Within r²SCAN on r²SCAN+rVV10 geometries, a surface Ta atom (bonded to H and 3 N; level with the adsorbate-free surface's top heavy atom) beside reacted EtOH (split into C2H5O (on Ta) and H (on Ta)) on bare θ-TaN(0001), ending in Ta (coverage 1.12 per nm²) (remark: the surface is metastable, as it has a lower form; other products may be lower) is found to have a ground-state QTAIM charge of Ta of 0.96 e and a Bader atomic charge q(Ta) in the core-hole final state, hole charge counted of 0.33 e.